DFT results

* amorphous Zr66Hf34 oxide: r2SCAN with HSE06's shift (remark: a learned potential made the glass) calculated Tauc optical gap 5.13 eV, index of refraction at 633 nm 2.175
* amorphous Zn46Sn23Si17W14 oxide: r2SCAN (remark: a learned potential made the glass) static relative permittivity 12.0
* a-B45H17N38 (2.415 g/cc): r2SCAN with HSE06's shift (remark: a learned potential made the glass; this method failed a lab check: refractive index) index of refraction at 633 nm 2.230
* a-Ta2O5–Al2O3–ZnO–ZrO2 (55.9 mol% Ta2O5, 13.6 mol% Al2O3, 20.3 mol% ZnO, 10.2 mol% ZrO2): r2SCAN+rVV10 (remark: a learned potential made the glass) dens. 6.866 g/cc, elastic modulus 102 GPa, mean cation coordination number 5.41, average bond length d_avg 1.962 Å, ΔE_form -2.97 eV atom⁻¹